Simulation summary

crystal & space group & method & remark & energy of formation [eV/atom] & measured \\
\hline
GeSe2 & Fdd2 & r2SCAN & doubtful: it includes the strain energy of another functional's geometry & -0.3 & GeSe2 (phase not stated): formation enthalpy = -93.2 kJ/mol, or -0.32198 eV/atom (298.15 K) \\
MgCdW2O8 & P2 & PBE & doubtful: it includes the strain energy of another functional's geometry & -2.2 & - \\
V4Nb2N3 & C2/m & MACE-MPA-0 (machine-learned potential) & - & -0.9 & - \\
AgSnF6 & P-1 & PBE+D3(BJ) & doubtful: it includes the strain energy of another functional's geometry & -1.9 & - \\